| Compound | Theory | Total energy change from the initial state [eV] |
|---|---|---|
| Si: silicon with 2 C, 1 Ge and 1 H added, and 1 Si removed, in charge state −1, structure df4eec | PBEsol | -0.66 |
| Al2O3: the α-Al2O3(0001) surface with 2 Cl and 2 H added, structure 9530a8 | r²SCAN | -1.88 |
| MgO: MgO with 4 H added and 1 Mg removed, in charge state +2, structure 194c62 | PBEsol | -2.07 |
| Ru: the Ru(0001) surface with 1 F and 2 H added, structure 67cc13 | r²SCAN | -3.38 |
| SiC: 4H-SiC with 2 Cl and 1 H added, in charge state +2, structure 2773d4 | PBEsol | 1.61 |
| In2O3 defect structure 130232 (atoms added: 1 Ga, 1 Sn and 1 H, atoms removed: 2 In and 1 O, charge: +2) | PBEsol | 0.07 |
| MoS2: monolayer MoS2 with 1 C added and 2 S removed, structure af882c | PBEsol | -1.17 |
| SiO2: α-quartz with 1 Al, 1 N and 1 H added, and 2 O and 1 Si removed, in charge state +2, structure d4346d | PBEsol | -0.47 |
| HfO2: monoclinic HfO2 with 1 Si and 2 H added, and 1 Hf and 1 O removed, in charge state −2, structure 1fc4bf | PBEsol | -1.25 |
| Ge: germanium with 1 B and 1 N added, and 3 Ge removed, in charge state −1, structure e9499f | r²SCAN | -0.85 |
| InSe: monolayer InSe with 2 O added and 1 Se removed, structure 8eee46 | PBEsol | -0.75 |
| BN: monolayer hexagonal BN with 1 Al and 4 C added, and 1 B removed, structure c3703b | PBEsol | -0.80 |
| TiN: the TiN(001) surface with 1 C, 1 O and 2 H added, and 1 Ti removed, structure abe840 | PBEsol | -0.47 |
| AlN: AlN with 2 B and 1 Si added, and 2 Al removed, in charge state +2, structure 24f4db | r²SCAN | -3.03 |
| GaN: GaN with 1 Mg, 2 O and 1 H added, and 1 N removed, in charge state −2, structure f4dca0 | PBEsol | -2.32 |
| ZrO2: monoclinic ZrO2 with 2 Al and 1 Cl added, and 2 Zr removed, in charge state −1, structure db5f27 | PBEsol | -1.12 |